First-principles data

Compound, Space group, Case, Method, Remark, E_form [eV per atom], experimental value
ThCoSn4, Cmcm, -, r2SCAN, -, -0.2, -
monoclinic Cu2Ge2Se2TeS, Pm, -, optB88-vdW, doubtful: it includes the strain energy of another functional's geometry, -0.1, -
CuNiTi2O6, R3, -, PBE, -, -2.0, -
orthorhombic lead gallium niobium oxide Pb2GaNbO6, Amm2, -, MACE-MPA-0 (machine-learned potential), -, -2.0, -
tetragonal zirconium titanium nitride Zr3TiN4, I4/mmm, -, r2SCAN, -, -1.9, -
cubic Cu6AsPO8, P23, -, SevenNet-l3i5 (machine-learned potential), -, -0.8, -
WSn3S7Se, P3m1, -, PBEsol, doubtful: it includes the strain energy of another functional's geometry, -0.4, -
rhombohedral LaInO3 (lanthanum indium oxide), R-3c, -, optB88-vdW, doubtful: it includes the strain energy of another functional's geometry, -2.7, -
KLaZr2O6, Amm2, -, SevenNet-l3i5 (machine-learned potential), -, -3.1, -
hexagonal K2Hg2PSb, P-6m2, -, PBE, -, -0.3, -
rhombohedral ruthenium nickel silicide RuNi3Si4, R3, -, WC, doubtful: it includes the strain energy of another functional's geometry, -0.6, -
orthorhombic SrO2 (strontium dioxide), Cmcm, -, PBEsol, -, -2.0, "SrO2 (I4/mmm): formation enthalpy -153.6 kcal/mol, or -2.22 eV/atom (298 K)"
AlPAs2, P-3m1, -, SevenNet-0 (machine-learned potential), doubtful: it includes the strain energy of another functional's geometry, -0.1, -
rhombohedral Pb7S4Se3, R-3m, -, AM05, doubtful: it includes the strain energy of another functional's geometry, -0.5, -
W4S3Se5, P3m1, P3m1 order with 10% unlike pairs, PET-OMAD-S+D3(BJ) (machine-learned potential), -, -0.7, -
rhombohedral In3AlP2Sb2, R3m, -, vdW-DF-cx, doubtful: it includes the strain energy of another functional's geometry, -0.1, -
tetragonal calcium gold selenide CaAu2Se4, I41/a, -, LDA, -, -0.6, -
monoclinic bismuth gallium aluminum nitride BiGa2AlN4, Pm, -, PBEsol, doubtful: it includes the strain energy of another functional's geometry, -0.3, -
delta-Pd2Al3, -, -, PBEsol, -, -0.8, -
orthorhombic GeHf2O6, C222, -, PBE, -, -2.7, -
tetragonal MoHfCN, I-4m2, -, SevenNet-0 (machine-learned potential), -, -0.8, -
orthorhombic lithium nickel carbide Li3NiC4, Immm, -, PBEsol, -, 0.2, -
tetragonal KLiH2Se2, P-4m2, -, MACE-MPA-0 (machine-learned potential), -, -0.6, -
tetragonal Co2CuAl intermetallic, P4/mmm, -, PW91, doubtful: it includes the strain energy of another functional's geometry, -0.1, -
ScTaO4, C2/c, -, r2SCAN, -, -3.5, -
tetragonal sodium nickel chloride Na2NiCl4, I41/amd, -, PET-OMat-S (machine-learned potential), -, -1.4, -
cubic Mg7Ti intermetallic, Fm-3m, -, MACE-MPA-0 (machine-learned potential), -, 0.1, -
Ti3PtSi4, Pm, -, MS2, doubtful: it includes the strain energy of another functional's geometry, -0.5, -
KBiTi2O6, P4/mmm, -, PBEsol, doubtful: it includes the strain energy of another functional's geometry, -2.5, -
orthorhombic thallium lithium selenide TlLi3Se2, Cmme, -, PET-OMat-S (machine-learned potential), -, -0.8, -
orthorhombic Fe6CoNi intermetallic, Amm2, -, SCAN, doubtful: it includes the strain energy of another functional's geometry, -0.1, -
orthorhombic tantalum tungsten molybdenum sulfide Ta2WMoS8, Pmm2, -, PBE, doubtful: it includes the strain energy of another functional's geometry, -1.0, -